O-for-N substitution at the (213̄0) 180° domain wall of wurtzite-structure AlN, charge state +1, one defect per 82 Å² of an IDB* kinked every 2½ cells, wall step displacing the kinks, +2% biaxial strain perpendicular to the polarization by r2SCAN+rVV10 (remark: not checked against measurements) → energy barrier for moving the defect-free domain wall over the same wall area 0.835 eV
Y_Hf–V_O complex at the 180° (010) domain wall in orthorhombic Pca2_1 HfO₂, opposite sign of tetragonal distortion in the two domains, no polar-layer offset, local Pbca structure, defect of charge +1 at fractional coordinates (0, 0, 0) and (-0.25, -0.25, -0.25) of the paraelectric parent, 3-coordinated oxygen site, wall area 53 Å² per defect, oxygen crosses the cation plane as the wall moves by r2SCAN on r2SCAN+rVV10 geometries (remark: not checked against measurements) → energy barrier for moving the defect-free domain wall over the same wall area 0.856 eV
Si-for-Al substitution at the (213̄0) 180° domain wall of wurtzite-structure AlN, array of kinks spaced 2.5 cells apart on an IDB*, wall moves as the kinks move, defect of charge +1, wall area 123 Å²/defect by r2SCAN on r2SCAN+rVV10 geometries (remark: not checked against measurements) → energy barrier for moving the defect-free domain wall over the same wall area 1.519 eV
a vacancy of Li at the 180° domain wall on (11-20) in R3c LiNbO3, the Y wall, charge -1, defect at (0.25, 0.25, 0.25) of the non-polar parent's rhombohedral cell, one defect per 82 Å² of wall by LDA on r2SCAN+rVV10 geometries (remark: not checked against measurements) → energy barrier for moving the defect-free domain wall over the same wall area 0.141 eV
Sc_Ti at the 180° (100) domain wall in tetragonal PbTiO₃, biaxially clamped to SrTiO₃ along a and b, defect charge state -1, located at (0.5, 0.5, 0.5) of the paraelectric parent cell, periodic wall area 65 Å² per defect, wall moved without bending by r2SCAN+rVV10 (remark: not checked against measurements) → energy barrier for moving the defect-free domain wall over the same wall area 0.317 eV
Ce in place of Hf at the head-to-tail 90° domain wall on (011) in polar orthorhombic (Pca21) HfO2, a twin that exchanges b and c, by the operation (a,c,b), charge 0, defect at (0, 0, 0) of the non-polar parent's cell, one defect per 74 Å² of wall, wall moving with oxygen staying in its cation tetrahedron by r2SCAN on r2SCAN+rVV10 geometries (remark: not checked against measurements) → energy barrier for moving the defect-free domain wall over the same wall area 0.064 eV
F in place of O at the 180° domain wall on (010) in polar orthorhombic (Pca21) Hf0.5Zr0.5O2, with the tetragonal pattern reversed and the polar layers in register, which is locally Pbca, cations ordered in planes that alternate along c, charge +1, defect at (0.25, 0.75, 0.25) of the non-polar parent's cell, 3-fold O site, one defect per 53 Å² of wall, wall moving with oxygen crossing the cation plane by PBEsol on r2SCAN+rVV10 geometries (remark: not checked against measurements) → energy barrier for moving the defect-free domain wall over the same wall area 0.729 eV
Y in place of Hf paired with a vacancy of O at the 180° domain wall on (100) in polar orthorhombic (Pca21) Hf0.5Zr0.5O2, with the tetragonal pattern reversed and the polar layers in register, cations ordered in planes that alternate along c, charge +1, defect at (0, 0, 0) and (-0.25, -0.25, 0.25) of the non-polar parent's cell, 3-fold O site, one defect per 51 Å² of wall, wall moving with oxygen crossing the cation plane by r2SCAN on r2SCAN+rVV10 geometries (remark: not checked against measurements) → energy barrier for moving the defect-free domain wall over the same wall area 0.105 eV
nitrogen substituted on the oxygen site at the 180° domain wall on (110) in ferroelectric Pca2_1 Hf₀.₅Zr₀.₅O₂, with the tetragonal pattern reversed and the polar layers in register, cations ordered in planes that alternate along c, charge -1, defect at (0.25, 0.25, 0.25) of the non-polar parent's cell, 4-fold O site, one defect per 74 Å² of wall, wall moving with oxygen crossing the cation plane by r2SCAN+rVV10 (remark: not checked against measurements; depends on the cell's width) → energy barrier for moving the defect-free domain wall over the same wall area 0.245 eV
La_Hf–V_O complex at the 180° (010) domain wall in orthorhombic Pca2_1 Hf₀.₅Zr₀.₅O₂, wall migration path with O inside its original cation tetrahedron, cation layers stacked alternately along c, same tetragonal pattern and aligned polar layers across the wall, defect (q = +1) on nonpolar parent sites (0, 0, 0) and (-0.25, -0.25, 0.25), O site of coordination number 3, one defect for every 53 Å² of wall by r2SCAN on r2SCAN+rVV10 geometries (remark: not checked against measurements) → energy barrier for moving the defect-free domain wall over the same wall area 0.158 eV
Al in place of Hf paired with a vacancy of O at the 180° domain wall on (010) in polar orthorhombic (Pca21) Hf0.5Zr0.5O2, with the tetragonal pattern kept and the polar layers in register, cations ordered in planes that alternate along c, charge +1, defect at (0, 0, 0) and (0.25, -0.25, 0.25) of the non-polar parent's cell, 3-fold O site, one defect per 53 Å² of wall, wall moving with oxygen staying in its cation tetrahedron by PBEsol on r2SCAN+rVV10 geometries (remark: not checked against measurements) → energy barrier for moving the defect-free domain wall over the same wall area 0.127 eV
nitrogen substituted on the oxygen site at the 180° domain wall on (010) in ferroelectric Pca2_1 HfO₂, no sign change of the tetragonal X_2⁻ mode, polar layers in register, net charge -1, defect at fractional position (0.25, 0.25, 0.25) of the nonpolar parent, O site with CN = 4, wall area 53 Å² per defect, wall migration by the shift-inside path (O stays in its cation tetrahedron) by r2SCAN+rVV10 (remark: not checked against measurements) → energy barrier for moving the defect-free domain wall over the same wall area 0.264 eV
In-for-Li substitution at a (112̄0)-plane 180° domain wall in the R3c phase of LiNbO₃, wall of Y type, charge +2, defect at (0.25, 0.25, 0.25) in the non-polar parent phase's rhombohedral cell, coverage of one defect per 82 Å² of wall by r2SCAN on r2SCAN+rVV10 geometries (remark: not checked against measurements) → energy barrier for moving the defect-free domain wall over the same wall area 0.214 eV
Al_Hf–V_O complex at the 180° (010) domain wall in orthorhombic Pca2_1 HfO₂, tetragonal order retained and polar layers in registry across the DW, defect charge +1, sites (0, 0, 0) and (-0.25, -0.25, -0.25) of the nonpolar reference cell, O site coordination 3, 1 pair/53 Å² of DW, DW propagation by intra-tetrahedral O displacement by HSE06 on r2SCAN+rVV10 geometries (remark: not checked against measurements) → energy barrier for moving the defect-free domain wall over the same wall area 0.254 eV
nitrogen vacancy point defect sitting on the 180° wall between polar domains, wall plane (101̄0), in AlN with the wurtzite (B4) structure, zigzag wall with the IDB* structure, biaxial strain ⊥ c = +2%, q = +1, wall area 93 Å²/defect, wall planarity enforced during motion by r2SCAN on r2SCAN+rVV10 geometries (remark: not checked against measurements) → energy barrier for moving the defect-free domain wall over the same wall area 2.541 eV
H-for-N substitution at the (112̄0) 180° domain wall of wurtzite-structure AlN, armchair IDB, q = +2, 1 defect per 107 Å² of wall, rigid planar wall motion by r2SCAN+rVV10 (remark: not checked against measurements) → energy barrier for moving the defect-free domain wall over the same wall area 2.042 eV
Sc in place of Al paired with a vacancy of N at the 180° domain wall on (10-10) in wurtzite AlN, the zigzag inversion boundary IDB*, charge +1, defect at (0.333, 0.667, 0) and (0.333, 0.667, -0.5) of the non-polar parent's cell, one defect per 93 Å² of wall, wall moving held flat by r2SCAN on r2SCAN+rVV10 geometries (remark: not checked against measurements) → energy barrier for moving the defect-free domain wall over the same wall area 3.110 eV
La_Hf–V_O complex at the 180° (010) domain wall in orthorhombic Pca2_1 HfO₂, with the tetragonal pattern reversed and the polar layers in register, which is locally Pbca, charge +1, defect at (0, 0, 0) and (0.25, -0.25, -0.25) of the non-polar parent's cell, 3-fold O site, one defect per 53 Å² of wall, wall moving with oxygen staying in its cation tetrahedron by r2SCAN on r2SCAN+rVV10 geometries (remark: not checked against measurements) → energy barrier for moving the defect-free domain wall over the same wall area 2.063 eV
Al_Zr–V_O complex at the 180° (010) domain wall in orthorhombic Pca2_1 ZrO₂, tetragonal order retained and polar layers in registry across the DW, defect charge +1, sites (0, 0, 0) and (-0.25, -0.25, 0.25) of the nonpolar reference cell, O site coordination 3, 1 pair/54 Å² of DW, DW propagation by intra-tetrahedral O displacement by LDA on r2SCAN+rVV10 geometries (remark: not checked against measurements) → energy barrier for moving the defect-free domain wall over the same wall area 0.174 eV
interstitial O at the 180° domain wall on (010) in polar orthorhombic (Pca21) Hf0.5Zr0.5O2, Pbca-like wall with tetragonal mode reversed and polar layers in registry, layered cation order along c, q = -2, defect at (0, 0, 0.5) in the nonpolar parent cell, one defect per 53 Å² of wall, wall motion with O passing through the cation plane by PBEsol on r2SCAN+rVV10 geometries (remark: not checked against measurements) → energy barrier for moving the defect-free domain wall over the same wall area 0.729 eV
Fe_Ti–V_O defect dipole at a (100) 180° ferroelectric domain wall in tetragonal PbTiO₃, ab plane clamped to a SrTiO₃ substrate, net defect charge +1, positions (0.5, 0.5, 0.5) and (0.5, 0, 0.5) in the non-polar parent unit cell, 65 Å² of wall per defect pair, wall kept flat as it moves by LDA on r2SCAN+rVV10 geometries (remark: not checked against measurements; may not be converged with the cell's length) → energy barrier for moving the defect-free domain wall over the same wall area 0.360 eV
proton bound to O at the head-to-tail 90° domain wall on (011) in polar orthorhombic (Pca21) HfO2, a twin that exchanges b and c, by the operation (a,c,b), charge +1, defect at (0.25, 0.75, 0.75) of the non-polar parent's cell, 3-fold O site, one defect per 74 Å² of wall, wall moving with oxygen staying in its cation tetrahedron by LDA on r2SCAN+rVV10 geometries (remark: not checked against measurements) → energy barrier for moving the defect-free domain wall over the same wall area 0.088 eV
silicon substituted on the hafnium site at the 180° domain wall on (010) in ferroelectric Pca2_1 HfO₂, with the tetragonal pattern kept and the polar layers in register, at -1% biaxial strain across the polar axis, charge 0, defect at (0, 0, 0) of the non-polar parent's cell, one defect per 53 Å² of wall, wall moving with oxygen staying in its cation tetrahedron by r2SCAN+rVV10 (remark: not checked against measurements) → energy barrier for moving the defect-free domain wall over the same wall area 0.213 eV
a vacancy of O at the 180° domain wall on (010) in polar orthorhombic (Pca21) ZrO2, with the tetragonal pattern reversed and the polar layers in register, which is locally Pbca, charge +2, defect at (0.25, 0.75, 0.25) of the non-polar parent's cell, 3-fold O site, one defect per 54 Å² of wall, wall moving with oxygen crossing the cation plane by r2SCAN on r2SCAN+rVV10 geometries (remark: not checked against measurements) → energy barrier for moving the defect-free domain wall over the same wall area 0.688 eV
Ta in place of Hf paired with N in place of O at the 180° domain wall on (010) in polar orthorhombic (Pca21) Hf0.5Zr0.5O2, with the tetragonal pattern kept and the polar layers in register, cations ordered in planes that alternate along c, charge 0, defect at (0, 0, 0) and (0.25, -0.25, 0.25) of the non-polar parent's cell, 3-fold O site, one defect per 53 Å² of wall, wall moving with oxygen staying in its cation tetrahedron by PBEsol on r2SCAN+rVV10 geometries (remark: not checked against measurements) → energy barrier for moving the defect-free domain wall over the same wall area 0.127 eV
Ta in place of Hf at the 180° domain wall on (010) in polar orthorhombic (Pca21) Hf0.5Zr0.5O2, with the tetragonal pattern kept and the polar layers in register, cations ordered in planes that alternate along c, charge +1, defect at (0, 0, 0) of the non-polar parent's cell, one defect per 53 Å² of wall, wall moving with oxygen staying in its cation tetrahedron by PBEsol on r2SCAN+rVV10 geometries (remark: not checked against measurements) → energy barrier for moving the defect-free domain wall over the same wall area 0.127 eV
scandium substituted on the hafnium site at the 180° domain wall on (010) in ferroelectric Pca2_1 HfO₂, tetragonal mode in phase across the wall, in-register polar layers, -1 charge state, defect position (0, 0, 0) in nonpolar parent cell units, one defect every 53 Å² of wall, non-crossing wall motion (O within its cation tetrahedron) by PBEsol on r2SCAN+rVV10 geometries (remark: not checked against measurements) → energy barrier for moving the defect-free domain wall over the same wall area 0.234 eV